Simulation summary

formula  symmetry  theory  energy of formation [eV per atom]
Ru2RhNi2Ga5  R-3m  SevenNet-l3i5 (machine-learned potential)  -0.45